Computed values

ordered Mg0.25Hg0.75S (space group C2/m) / HSE06 hybrid DFT / volume per atom: 21.8 Å³ per atom
ordered AlAs0.8Sb0.2 (space group R3m) / DFT (PBEsol) / volume per atom: 24.0 Å³ per atom